First-principles data

At the WC level, S replacing O (S_O) (site 2 of 5) in O₅VY₂ [C2/c, #15] (on 1 of 20 sublattice sites) shows a total magnetization of the cell of 4 Bohr magnetons and a maximum local spin moment of 0.951 Bohr magnetons. According to DFT (r2SCAN), the (100) GeSnTe₂ surface [Fdd2, #43] (19.4 Å thick film) has an ionization potential of 4.57 eV. According to r²SCAN+D3(BJ), an isolated sheet of Cl₆Na₂Pd [R3̄, #148] (layer count 4) has a cleavage energy of 0.25 J m⁻². According to DFT (PBEsol), Hg substituting for Zn in VNi2Zn [P4/mmm] (1 in 8) has a ΔE_sub of 1.21 eV. At the DFT (PBEsol) level, the (101) Li₆S₂Se surface [I4/mmm, #139] (4.0 Å thick film) shows a surface energy per unit area of 0.47 J m⁻². At the DFT (r2SCAN) level, FeRhCo2N [P2/m] shows a DOS within ~0.4 eV of EF of 0.660 states/eV per atom, a spin polarization near the Fermi level of -69.06 % and a maximum local spin moment of 2.951 Bohr magnetons. At the PET-OMAD-S (machine-learned potential) level, Mo₉NbTa₂ [Immm, #71] shows a G_Hill of 83.49 GPa, a Hill Young's modulus EH of 224.4 GPa, a largest normal-mode wavenumber at the simulation cell's Brillouin-zone center of 251.9 cm^-1, a NbMo₃–TaMo₃ mixing energy (Fm3̄m endmembers as reference) of -0.572 meV atom⁻¹, a Voigt-Reuss-Hill Poisson ratio ν_VRH of 0.344 and a longitudinal sound velocity vl (polycrystalline) of 5.510 km s⁻¹. At the MACE-MPA-0 (machine-learned potential) level, a neutral La-site vacancy (V_La) in BaLaTe₂ [P6₃/mmc, #194] (32-atom supercell, elemental reference states) shows a formation energy of 1.85 eV. At the EAM (force field) level, Au₆Cu₅ [Immm, #71] shows a bulk modulus K of 131 GPa. According to SG4, Hf replacing Y (Hf_Y) (next to 4 Al and 4 Zn) in Al₃Y₄Zn [P4/mmm, #123] (x_Hf = 6.25%) has a DOS within ~0.4 eV of EF of 0.580 states/eV per atom. According to r²SCAN+SOC, a neutral Ca self-interstitial (Caᵢ) in Ag₅Ca₂Zn₂ [P4/mmm, #123] (36 atoms/cell) has a DOS within ~0.4 eV of EF of 0.377 states/eV per atom. At the MVS level, a neutral Bi vacancy in Ti3Bi [C2] (32-atom cell) shows a DOS within ~0.4 eV of EF of 0.947 states/eV per atom. According to r²SCAN+D3(BJ)-ATM, the (110) Pd₃V₂ surface [I4/mmm, #139] (5.7 Å thick film) has a calculated E_gap of 0.00 eV. At the DFT-LDA level, Ta2NbMoTe8 [Imm2] (remark: doubtful: it includes the strain energy of another functional's geometry) shows an E_form of -0.29 eV atom⁻¹. At the hybrid DFT (HSE06) level, a neutral Pt self-interstitial (Ptᵢ) in BiO₆PtRa [P312, #149] (27 atoms/cell) shows a DOS within ~0.4 eV of EF of 0.365 states/eV per atom. According to PBEsol+D3(BJ), a neutral Te interstitial in MgHg6Te7 [Cm] (42-atom cell, from the pure elements) (remark: doubtful: it includes the strain energy of another functional's geometry) has a formation energy of 1.03 eV.